Within HSE06 + spin-orbit coupling, electron carriers in cubic CdF₃Rb is found to have a Seebeck coefficient (1e+18 cm⁻³ doping, 300 K) of -390 uV/K, a Seebeck coefficient (1e+19 cm⁻³ doping, 300 K) of -200 uV/K and a Seebeck coefficient (1e+20 cm⁻³ doping, 300 K) of -61 uV/K.
Rb2PO3F (Pnma) was studied in r2SCAN meta-GGA, where its centre of the most intense infrared absorption band equals 1163 cm^-1, its intensity of the strongest IR band equals 716 km/mol, its total infrared intensity equals 2434 km/mol and its wavenumber of the highest-lying longitudinal polar phonon equals 1218 cm^-1.